{"formula": "tetragonal BaH3Rb", "sg": "P4/nmm", "xc": "r²SCAN", "calculated density [g cm⁻³]": 3.46, "energy relative to the most stable decomposition products [meV per atom]": 37, "E_coh per atom [eV atom⁻¹]": 2.41}
{"formula": "monoclinic Co2LiO4", "sg": "P2/m", "xc": "r²SCAN+U", "calculated density [g cm⁻³]": 4.83, "energy relative to the most stable decomposition products [meV per atom]": 48}
{"formula": "hexagonal NiScY", "sg": "P-62m", "xc": "BEEF-vdW", "calculated density [g cm⁻³]": 4.97, "N(E_F) [per eV per atom]": 1.11}
{"formula": "orthorhombic La2O4Zn", "sg": "Cmce", "xc": "r²SCAN", "calculated density [g cm⁻³]": 6.88, "energy relative to the most stable decomposition products [meV per atom]": 57, "E_coh per atom [eV atom⁻¹]": 6.00}
{"formula": "rhombohedral I2La2Ru", "sg": "R-3m", "xc": "optB86b-vdW", "calculated density [g cm⁻³]": 6.15, "energy relative to the most stable decomposition products [meV per atom]": 159}
{"formula": "Ti3Rh2In3", "sg": "P-62m", "xc": "r²SCAN+rVV10", "calculated density [g cm⁻³]": 8.28, "energy relative to the most stable decomposition products [meV per atom]": -21, "E_coh per atom [eV atom⁻¹]": 4.85, "N(E_F) [per eV per atom]": 0.40}
{"formula": "monoclinic Ba2Bi2O5", "sg": "P2_1/c", "xc": "r²SCAN+rVV10", "calculated density [g cm⁻³]": 7.79, "energy relative to the most stable decomposition products [meV per atom]": -37, "E_coh per atom [eV atom⁻¹]": 4.80}
{"formula": "CsCl-type CuY", "xc": "GGA-PBE", "calculated density [g cm⁻³]": 6.00, "energy relative to the most stable decomposition products [meV per atom]": 19, "E_coh per atom [eV atom⁻¹]": 4.11, "N(E_F) [per eV per atom]": 0.57}
{"formula": "orthorhombic molybdenum hemicarbide", "xc": "r²SCAN", "calculated density [g cm⁻³]": 9.09, "E_coh per atom [eV atom⁻¹]": 6.42, "N(E_F) [per eV per atom]": 0.515, "experimental value": "density 9.18 g/cm³ (β, orthorhombic); Mo2C (β, hexagonal, P63/mmc): cohesive energy 7.18 eV per atom (atomization energy from thermochemical data at 298 K)"}
{"formula": "Ge2SiO6", "sg": "C2", "xc": "r²SCAN", "calculated density [g cm⁻³]": 3.76, "E_coh per atom [eV atom⁻¹]": 5.45}
{"formula": "monoclinic Ni4Sb3Te3", "sg": "Pm", "xc": "r²SCAN", "calculated density [g cm⁻³]": 7.54, "energy relative to the most stable decomposition products [meV per atom]": 32, "E_coh per atom [eV atom⁻¹]": 3.53, "N(E_F) [per eV per atom]": 0.49}
{"formula": "Na3YCl6", "sg": "R3", "xc": "r²SCAN+rVV10", "calculated density [g cm⁻³]": 2.42, "energy relative to the most stable decomposition products [meV per atom]": 1, "E_coh per atom [eV atom⁻¹]": 3.93}
{"formula": "orthorhombic CsN4Nb2Rb", "sg": "Pbca", "xc": "r²SCAN", "calculated density [g cm⁻³]": 4.73, "energy relative to the most stable decomposition products [meV per atom]": 3, "E_coh per atom [eV atom⁻¹]": 5.18}
{"formula": "hexagonal BO3SbSr3", "sg": "P6_3/mmc", "xc": "r²SCAN", "calculated density [g cm⁻³]": 4.35, "energy relative to the most stable decomposition products [meV per atom]": -57, "E_coh per atom [eV atom⁻¹]": 5.42}
{"formula": "rhombohedral O6UW", "sg": "R-3", "xc": "r²SCAN", "calculated density [g cm⁻³]": 7.24, "E_coh per atom [eV atom⁻¹]": 6.53}
{"formula": "trigonal Ba3N2O12Si6", "sg": "P-3", "xc": "r²SCAN", "calculated density [g cm⁻³]": 4.18, "energy relative to the most stable decomposition products [meV per atom]": -14, "E_coh per atom [eV atom⁻¹]": 6.31}